Calculated properties

[PET-OMat-S (machine-learned potential)] Cd3Hg2S4Te [Imm2]: shear modulus (Hill average) = 14.65 GPa, Young's modulus (Hill average) = 39.86 GPa, Poisson's ratio (Hill average) = 0.360, longitudinal speed of sound in a polycrystal = 3.390 km/s, transverse speed of sound in a polycrystal = 1.586 km/s, elastic Debye temperature = 174.3 K
[PET-OMAD-S (machine-learned potential)] tetragonal Ti2NbAl5 [I4/mmm]: shear modulus (Hill average) = 74.73 GPa, Young's modulus (Hill average) = 183.7 GPa, elastic constant C11 = 183.2 GPa, elastic constant C12 = 74.31 GPa, elastic constant C13 = 78.53 GPa, elastic constant C33 = 188.5 GPa
[PET-MAD-S 1.6 (machine-learned potential)] trigonal Hf3NbC2Si2 [P-3m1], ordered, space group P-3m1, 17% unlike pairs: shear modulus (Hill average) = 87.38 GPa, Young's modulus (Hill average) = 221.8 GPa, highest zone-centre vibration of the computed cell = 573.2 cm⁻¹, energy relative to the P3m1 order = 0.852 meV/atom, Poisson's ratio (Hill average) = 0.269, longitudinal speed of sound in a polycrystal = 5.318 km/s
[PET-OMAD-S (machine-learned potential)] tetragonal Ti7Mo [P4/mmm]: shear modulus (Hill average) = 6.72 GPa, Young's modulus (Hill average) = 19.74 GPa, elastic constant C11 = 113.0 GPa, elastic constant C12 = 106.2 GPa, elastic constant C13 = 104.5 GPa, elastic constant C33 = 109.5 GPa